crystal & system & method & remark & ²H QCC (C_Q) [MHz] & quadrupolar asymmetry parameter η$_Q$ \\
\hline
InGaZnO$_4$ with an amorphous structure & H atom (neighbours Zn at 1.58 Å (which has 3 O), Zn at 1.74 Å (4 O); nearest O at 2.48 and 2.63 Å) at interstitial H (charge -1; as H on metal; nearest metals Zn at 1.6 Å, Zn at 1.7 Å, Zn at 3.0 Å, Ga at 3.1 Å and Zn at 3.2 Å) & LAK on r2SCAN geometries & such values missed their lab check, which had only other elements; a learned potential made the glass; usually not the lowest form at this charge & 0.081 & 0.27 \\